The Ar$_\text{i}$ defect in palladium [Fm-3m] (non-ground-state site, Ar occupying an Pd site and displacing its Pd, CN 13 (Pd), host Pd off lattice sites, d = 0.06 Å to nearest ideal Pd site) was studied in r²SCAN (remark: run without spin, though r2SCAN would give the crystal moments), where its Ar vibrational energy ħω (lowest of three modes, frozen host lattice) equals 22 meV, its Ar LVM energy (middle of 3 modes, fixed host) equals 22 meV and its ħω_max of the three Ar modes (fixed host) equals 23 meV.